First-principles data

Formula; Space group; Functional; Shear modulus [GPa]; Young's modulus [GPa]
MgCN₂; R3̄m; r²SCAN; 31; 85
La₄IrAl; F4̄3m; r²SCAN; 18; 47